Computed values

When orthorhombic TiSe (space group Pnma, no. 62) (+1.6% [001] uniaxial strain) is calculated with TM, the density of states N(E) averaged over approximately EF ± 0.2 eV is 0.570 states/eV per atom.
When tetragonal PbGe9 (space group I-4m2, no. 119) ((100)-plane biaxial strain: +1%) is calculated with GFN1-xTB (tight binding), the density of states N(E) averaged over approximately EF ± 0.2 eV is 0.089 states/eV per atom, the E_strained − E_unstrained is 1.695 meV atom⁻¹ and the mean in-plane normal stress in the tension-positive convention is 1.014 GPa.
We ran rev-vdW-DF2 on trigonal AsS2 (space group P-3m1, no. 164) and found that its density of states N(E) averaged over approximately EF ± 0.2 eV is 0.474 states/eV per atom, its average band velocity magnitude at EF is 4.730 10⁵ m/s and its energy difference ΔE with respect to the C2/m phase is 85.17 meV atom⁻¹.
When L11 PtCu (space group R-3m) (-1.5% uniaxial strain along [11-20]) is calculated with r2SCAN+rVV10, the density of states N(E) averaged over approximately EF ± 0.2 eV is 0.387 states/eV per atom and the average band velocity magnitude at EF is 8.142 10⁵ m/s.
When LuPtSi (space group I41md) is calculated with PBEsol, the density of states N(E) averaged over approximately EF ± 0.2 eV is 0.541 states/eV per atom.
We ran r²SCAN on orthorhombic La4MnPdN4 (space group Cmmm, no. 65) and found that its density of states N(E) averaged over approximately EF ± 0.2 eV is 0.197 states/eV per atom and its near-EF spin polarization is -17.44 %.
We ran rSCAN on Ti2FeIr (space group P4/mmm) and found that its density of states N(E) averaged over approximately EF ± 0.2 eV is 0.459 states/eV per atom, its average band velocity magnitude at EF is 4.120 10⁵ m/s, its near-EF spin polarization is 30.48 % and its maximum atom-resolved spin moment is 1.960 μ_B.
We ran rev-vdW-DF2 on SnZr2Se3Te2S (space group Cm) and found that its density of states N(E) averaged over approximately EF ± 0.2 eV is 0.319 states/eV per atom.